Computed values

Sc₂TcZn (space group Fm3̄m)
functional: GGA-PBEsol
resistivity at 300 K of a square wire 8 nm wide: 31.5 μΩ cm